TiSe2 (P63mc), +1.6% biaxial strain in the (0001) plane, other dimensions held; rev-vdW-DF2 (remark: doubtful: the average over energy may be far from the value at the Fermi level itself, and can even change the other way); average DOS within approximately ±0.2 eV of the Fermi level: 0.351 states/eV per atom
Hf2WVC4 (No. 166); RPA@r2SCAN; ΔHf: -0.6 eV/atom